formula, system, method, remark, energy of substitution [eV]
Nb, "substitutional Ru, site fraction 1/32", WC, doubtful: it includes the strain energy of another functional's geometry, -1.0